Simulation summary

| formula | case | theory | remark | mean length of the stretching bonds [Å] | Cartesian force constant between the bond's two atoms (along the bond) [eV/Å²] |
|---|---|---|---|---|---|
| Si(111) with 100% of its topmost atoms present as Si–H (one H each) | band of the symmetric C-H stretch of CH3 bonded to Si (3 modes per cell) at the reacting site after the step Si-H* + SiMe3(NMe2) → Si-SiMe3* + HNMe2, computational cell 1.2 nm² in area | r2SCAN+rVV10 | the product may have lower forms | 1.094 | 30.0 |
| amorphous SiO2 with 4.1 OH per nm² | band of the symmetric C-H stretch of CH3 bonded to N (3 modes per cell) at the reacting site before the step O-H* + O-Hf(NEtMe)3* → (O)2Hf(NEtMe)2* + HNEtMe (earlier: Hf(NEtMe)4 binds at O-H and loses NEtMe as HNEtMe), 1.5 nm² cell | r2SCAN+rVV10 | one small patch, and a learned potential made the glass | 1.100 | 27.8 |